Calculated properties

When Al2NiSr (Cmcm) is calculated with DFT (PBEsol), the elastic-constant Debye temperature T_D is 377.5 K.